{"compound": "TiN(100) (clean surface)", "system": "reaction NiCp2 → C10H9Ni* + H* (by C-H scission, with the H going to the surface's N; NiCp2 = bis(cyclopentadienyl)nickel), 1.16 nm² cell, gas at 10 Pa", "method": "transition-state theory on r²SCAN+rVV10", "remark": "this method missed its lab check on sticking probabilities; a higher saddle may lie on the way; a lower path may exist; the adsorbed molecule has a nearly broken bond; with estimated vibrations", "log10(ν / s⁻¹) of the reaction out of the adsorbed state at 250 °C": 13.1, "base-10 logarithm of the unimolecular rate constant from the adsorbed state in s⁻¹ at 250 °C": -0.3}
{"compound": "clean amorphous HfO₂", "system": "reaction [C6H6N]* + Ru(tmm)(CO)3 → [C6H6N]Ru(tmm)(CO)2* + CO (Ru(tmm)(CO)3 = tricarbonyl(trimethylenemethane)ruthenium) at a full inhibitor layer of aniline (bound by aniline → C6H6N* + H*; 1.7 per nm²), 1.19 nm² cell, gas at 10 Pa", "method": "transition-state theory on r²SCAN+rVV10", "remark": "not checked against measurements; an unconfirmed saddle; one patch of a glass that a learned potential made; with estimated vibrations", "log10(ν / s⁻¹) of the reaction out of the adsorbed state at 250 °C": 12.7, "base-10 logarithm of the unimolecular rate constant from the adsorbed state in s⁻¹ at 250 °C": -8.9}
{"compound": "bare Cu(111)", "system": "reaction Ru(tmm)(CO)3 → Ru(tmm)(CO)2* + CO* (Ru(tmm)(CO)3 = tricarbonyl(trimethylenemethane)ruthenium) at a full inhibitor layer of 1-octanethiol (bound by OctSH → C8H17S* + ½ H2; 6.1 per nm²), 1.48 nm² cell, gas at 10 Pa", "method": "transition-state theory on r²SCAN+rVV10", "remark": "not checked against measurements; a surface atom is drawn up, over an unknown barrier; an inhibitor lifts off the surface, over an unknown barrier; from a constrained structure, not a true saddle; includes a rearrangement of the surface; the inhibitors move aside, over an unknown barrier; with estimated vibrations", "log10(ν / s⁻¹) of the reaction out of the adsorbed state at 250 °C": 12.6, "base-10 logarithm of the unimolecular rate constant from the adsorbed state in s⁻¹ at 250 °C": -41.3, "log10 of the probability of reaction per gas-surface collision at 250 °C": -57.0}
{"compound": "clean (110) facet of W", "system": "reaction [C4H9N]H* + HfCl4 → [C4H9N]HfCl3* + HCl at a full inhibitor layer of butylamine (bound by BuNH2 → C4H10N* + ½ H2; 6.1 per nm²), less one molecule per cell,, 1.48 nm² cell, gas at 10 Pa", "method": "transition-state theory on r²SCAN+rVV10", "remark": "not checked against measurements; from a constrained structure, not a true saddle; the top may be a constrained point on the way into the layer; with estimated vibrations", "log10(ν / s⁻¹) of the reaction out of the adsorbed state at 250 °C": 11.6}
{"compound": "amorphous SiO2 with 4.1 OH per nm²", "system": "reaction AlHMe2 → AlC2H6* + H* (AlHMe2 = hydridodimethylaluminium), 1.45 nm² cell, gas at 10 Pa", "method": "transition-state theory on r²SCAN+rVV10", "remark": "this method missed its lab check on sticking probabilities; one patch of a glass that a learned potential made; the slab has a lower form; with estimated vibrations", "log10(ν / s⁻¹) of the reaction out of the adsorbed state at 250 °C": 12.4, "base-10 logarithm of the unimolecular rate constant from the adsorbed state in s⁻¹ at 250 °C": 1.4}
{"compound": "clean (111) facet of Rh", "system": "reaction [C6H5N]H* + Ru(EtCp)2 → [C6H5N]Ru(EtCp)* + EtCpH (Ru(EtCp)2 = bis(ethylcyclopentadienyl)ruthenium) at a full inhibitor layer of aniline (bound by aniline → C6H6N* + ½ H2; 3.0 per nm²), 0.99 nm² cell, gas at 10 Pa", "method": "transition-state theory on r²SCAN+rVV10", "remark": "not checked against measurements; crowded by its periodic images; r2SCAN+rVV10's magnetism here may be an artefact; with estimated vibrations", "log10(ν / s⁻¹) of the reaction out of the adsorbed state at 250 °C": 13.0, "base-10 logarithm of the unimolecular rate constant from the adsorbed state in s⁻¹ at 250 °C": -11.9}
{"compound": "rutile SnO₂(110) with 4.7 nm⁻² terminal OH and 4.7 nm⁻² bridging OH", "system": "reaction O-[C3H9Si]* + Ru(EtCp)2 → O-Ru(EtCp)* + [C3H9Si]EtCp (Ru(EtCp)2 = bis(ethylcyclopentadienyl)ruthenium) at a full inhibitor layer of (dimethylamino)trimethylsilane (bound by SiMe3(NMe2) + H* → SiC3H9* + C2H7N; 2.3 per nm²), 1.29 nm² cell, gas at 10 Pa", "method": "transition-state theory on r²SCAN+rVV10", "remark": "not checked against measurements; from a constrained structure, not a true saddle; sensitive to the slab's thickness; with estimated vibrations", "log10(ν / s⁻¹) of the reaction out of the adsorbed state at 250 °C": 14.4, "base-10 logarithm of the unimolecular rate constant from the adsorbed state in s⁻¹ at 250 °C": -42.0}
{"compound": "hydroxylated (0001) surface of hexagonal La₂O₃ with 10.0 OH groups per nm²", "system": "reaction HfCl4 → HfCl3* + Cl* at a full inhibitor layer of butanethiol (bound by BuSH + OH* → C4H9S* + H2O; 5.8 per nm²), less one molecule per cell,, 1.20 nm² cell, gas at 10 Pa", "method": "transition-state theory on r²SCAN+rVV10", "remark": "not checked against measurements; from a constrained structure, not a true saddle; other bonds change too; the inhibitors move aside, over an unknown barrier; the slab has a lower form; the surface has many forms, and lower ones may exist; the top may be a constrained point on the way into the layer; with estimated vibrations", "log10(ν / s⁻¹) of the reaction out of the adsorbed state at 250 °C": 10.0, "base-10 logarithm of the unimolecular rate constant from the adsorbed state in s⁻¹ at 250 °C": 6.7}
{"compound": "clean (0001) facet of Co", "system": "reaction [C4H10O3P]* + Ru(tmm)(CO)3 → [C4H10O3P]Ru(tmm)(CO)2* + CO (Ru(tmm)(CO)3 = tricarbonyl(trimethylenemethane)ruthenium) at a full inhibitor layer of butylphosphonic acid (bound by BuPO3H2 → PC4H10O3* + ½ H2; 5.4 per nm²), less one molecule per cell,, 1.47 nm² cell, gas at 10 Pa", "method": "transition-state theory on r²SCAN+rVV10", "remark": "not checked against measurements; an unconfirmed saddle; the top may be a constrained point on the way into the layer; with estimated vibrations", "log10(ν / s⁻¹) of the reaction out of the adsorbed state at 250 °C": 12.2, "base-10 logarithm of the unimolecular rate constant from the adsorbed state in s⁻¹ at 250 °C": -17.8}
{"compound": "amorphous Si3N4 with 4.3 NH2 and 4.3 NH per nm²", "system": "reaction Ru(cymene)(chd) → Ru(cymene)* + chd (Ru(cymene)(chd) = (1,3-cyclohexadiene)(p-cymene)ruthenium), 1.16 nm² cell, gas at 10 Pa", "method": "transition-state theory on r²SCAN+rVV10", "remark": "this method missed its lab check on sticking probabilities; a lower path may exist; its edge-sharing tetrahedra may be unusually reactive; one patch of a glass that a learned potential made; the slab has a lower form", "log10(ν / s⁻¹) of the reaction out of the adsorbed state at 250 °C": 12.5, "base-10 logarithm of the unimolecular rate constant from the adsorbed state in s⁻¹ at 250 °C": -16.4}
{"compound": "hydroxylated monoclinic ZrO2(-111), with 4.5 bridging OH per nm², carrying the product of Ru(chd)(CO)3 → Ru(chd)(CO)2* + CO", "system": "reaction Ru(chd)(CO)2* + H2 → RuH(CO)2(chd·H)*, 1.33 nm² cell, gas at 10 Pa", "method": "transition-state theory on r²SCAN+rVV10", "remark": "not checked against measurements; other bonds change too; the adsorbed and transition states count from slightly different forms of the surface; the reference surface relaxed to a lower form; the saddle may be that of another motion; with estimated vibrations", "log10(ν / s⁻¹) of the reaction out of the adsorbed state at 250 °C": 12.4, "base-10 logarithm of the unimolecular rate constant from the adsorbed state in s⁻¹ at 250 °C": 4.3}
{"compound": "Ru(0001) with a (2×2) overlayer of 0.25 ML O in hcp hollow sites", "system": "reaction [C4H9S]* + Ru(EtCp)2 → EtCp* + [C4H9S]Ru(EtCp) (Ru(EtCp)2 = bis(ethylcyclopentadienyl)ruthenium) at a full inhibitor layer of butanethiol (bound by BuSH → C4H9S* + ½ H2; 5.7 per nm²), less one molecule per cell,, 1.76 nm² cell, gas at 10 Pa", "method": "transition-state theory on r²SCAN+rVV10", "remark": "not checked against measurements; an inhibitor lifts off the surface, over an unknown barrier; from a constrained structure, not a true saddle; the reference layer relaxed to a lower form; with estimated vibrations", "log10(ν / s⁻¹) of the reaction out of the adsorbed state at 250 °C": 14.1, "base-10 logarithm of the unimolecular rate constant from the adsorbed state in s⁻¹ at 250 °C": -33.8}
{"compound": "Si(100)-(2×1), with one OH and one H on each dimer, and every OH on the same side of the row", "system": "reaction Si-H* + RuCp2 → Si-Ru(C5H5)* + CpH (with further changes of bonds; RuCp2 = bis(cyclopentadienyl)ruthenium), 1.18 nm² cell, gas at 10 Pa", "method": "transition-state theory on r²SCAN+rVV10", "remark": "this method missed its lab check on sticking probabilities", "log10(ν / s⁻¹) of the reaction out of the adsorbed state at 250 °C": 13.6, "base-10 logarithm of the unimolecular rate constant from the adsorbed state in s⁻¹ at 250 °C": -9.4}
{"compound": "a-Al₂O₃ with an OH site density of 7.2 sites/nm²", "system": "reaction WF6 → WF5* + F* at a full inhibitor layer of (dimethylamino)trimethylsilane (bound by SiMe3(NMe2) + H* → SiC3H9* + C2H7N; 2.7 per nm²), 1.11 nm² cell, gas at 10 Pa", "method": "transition-state theory on r²SCAN+rVV10", "remark": "not checked against measurements; one patch of a glass that a learned potential made; the slab has a lower form; with estimated vibrations", "log10(ν / s⁻¹) of the reaction out of the adsorbed state at 400 °C": 10.7, "base-10 logarithm of the unimolecular rate constant from the adsorbed state in s⁻¹ at 400 °C": 1.5}
{"compound": "a-MoO₃ with 4.1 OH/nm² (Mo native oxide model)", "system": "reaction O-H* + Ru(cymene)(chd) → O-Ru(cymene)(chd·H)* (Ru(cymene)(chd) = (1,3-cyclohexadiene)(p-cymene)ruthenium), 1.46 nm² cell, gas at 10 Pa", "method": "transition-state theory on r²SCAN+rVV10", "remark": "this method missed its lab check on sticking probabilities; a lower path may exist; an upper limit; from a constrained structure, not a true saddle; one patch of a glass that a learned potential made; with estimated vibrations", "log10(ν / s⁻¹) of the reaction out of the adsorbed state at 250 °C": 12.6, "base-10 logarithm of the unimolecular rate constant from the adsorbed state in s⁻¹ at 250 °C": -0.7}
{"compound": "clean (110) facet of Mo", "system": "reaction MoO2Cl2 → MoOCl2* + O* at a full inhibitor layer of CF3C2H4SH (bound by CF3C2H4SH → C3H4SF3* + ½ H2; 5.9 per nm²), less one molecule per cell,, 1.54 nm² cell, gas at 10 Pa", "method": "transition-state theory on r²SCAN+rVV10", "remark": "not checked against measurements; from a constrained structure, not a true saddle; the inhibitors move aside, over an unknown barrier; the reference layer relaxed to a lower form; the top may be a constrained point on the way into the layer; with estimated vibrations", "log10(ν / s⁻¹) of the reaction out of the adsorbed state at 400 °C": 12.2, "base-10 logarithm of the unimolecular rate constant from the adsorbed state in s⁻¹ at 400 °C": 5.6}